{"formula": "Sn6P2Se3S", "sg": "C2/m", "xc": "r2SCAN+rVV10", "shear modulus [GPa]": 29.1, "Young's modulus [GPa]": 75.8, "Poisson ratio": 0.30, "density [g/cm³]": 5.96, "hydrostatic bulk modulus [GPa]": 63.8, "universal anisotropy index": 1.5}